First-principles data

[an index that was given by hand] CaAl2Si2 in P-3m1, gap: HSE06, wavelength: 365, period: 100, width: 30, height: 150 (remark: a lower bound, with an index that was given by hand): 365 nm extinction ratio as a wire-grid polarizer = 67.6 dB
[Meep, on PBEsol] Sc5MgOs4 in P4/m, gap: HSE06, wavelength: 365, period: 100, width: 30, height: 150: 365 nm extinction ratio as a wire-grid polarizer = 41.0 dB, WGP transmittance at 365 nm = 63 %
[an index that was given by hand] Li2AgSb in F-43m, gap: HSE06, wavelength: 365, period: 100, width: 30, height: 150 (remark: a lower bound, with an index that was given by hand): 365 nm extinction ratio as a wire-grid polarizer = 67.6 dB
[Meep, on r2SCAN] Re8CuAl5 in P4/mmm: 365 nm extinction ratio as a wire-grid polarizer = 48.5 dB, WGP transmittance at 365 nm = 58 %